When V2Mo3 [R-3m, rhombohedral] is calculated with DFT (r2SCAN), the modulus of rigidity (G) is 91 GPa and the Young modulus is 243 GPa.
When MgGa2GeSb4 [I-4] is calculated with DFT (r2SCAN), the modulus of rigidity (G) is 26 GPa and the Young modulus is 65 GPa.
When Mo3O7F2 [Cmcm] is calculated with DFT (r2SCAN), the modulus of rigidity (G) is 92 GPa and the Young modulus is 237 GPa.
When Ag9Zn2Si2 [I-43m, cubic] is calculated with DFT (r2SCAN), the modulus of rigidity (G) is 30 GPa and the Young modulus is 82 GPa.
When PrAu3Tl2 [P63/mmc] is calculated with DFT (PBEsol), the modulus of rigidity (G) is 15 GPa and the Young modulus is 42 GPa.
When delafossite LuAgO2 [R-3m] is calculated with DFT (r2SCAN), the modulus of rigidity (G) is 34 GPa and the Young modulus is 92 GPa.
When Al2Si4O10(O2) [P-1, triclinic] is calculated with r²SCAN+rVV10, the modulus of rigidity (G) is 40 GPa and the Young modulus is 98 GPa.
When Ta2Se [C2/m] is calculated with DFT (r2SCAN), the modulus of rigidity (G) is 69 GPa and the Young modulus is 179 GPa.
We ran DFT (r2SCAN) on Ti2NbB6 [R-3m, rhombohedral] and found that its modulus of rigidity (G) is 254 GPa and its Young modulus is 582 GPa.
We ran DFT (r2SCAN) on potassium metagallate [Pna2_1, orthorhombic] and found that its modulus of rigidity (G) is 30 GPa and its Young modulus is 78 GPa.
When Ba2RhCd [P2_1/m, monoclinic] is calculated with DFT (r2SCAN), the modulus of rigidity (G) is 8 GPa and the Young modulus is 21 GPa.
When Li3Se4 [P-6m2, hexagonal] is calculated with r²SCAN+D4, the modulus of rigidity (G) is 10 GPa and the Young modulus is 27 GPa.
When BaGa2Al2Se7 [Pmn21] is calculated with DFT (r2SCAN), the modulus of rigidity (G) is 16 GPa and the Young modulus is 41 GPa.
When ErCoSb [F-43m, cubic] is calculated with DFT (r2SCAN), the modulus of rigidity (G) is 55 GPa and the Young modulus is 137 GPa.
We ran DFT (LDA) on NbC8 [P6/mmm, hexagonal] and found that its modulus of rigidity (G) is 134 GPa and its Young modulus is 343 GPa.
When SrLa2C6 [P2_1, monoclinic] is calculated with DFT (r2SCAN), the modulus of rigidity (G) is 38 GPa and the Young modulus is 101 GPa.